r2SCAN, for its lowest face gives HfZr3C2 (P-3m1) an E_surf of 1.41 J/m^2 and a Φ of 3.85 eV.
r2SCAN, for its lowest face predicts that B4YZr (Pmmm) has an E_surf of 2.35 J/m^2 and a Φ of 3.61 eV.
r2SCAN, for its lowest face predicts that GaRh3Y2 (R-3m) has an E_surf of 1.59 J/m^2 and a Φ of 3.62 eV.
r2SCAN, for its lowest face gives GeO3Zn ilmenite an E_surf of 0.62 J/m^2 and an ionisation energy (IE) for this crystal face of 6.73 eV.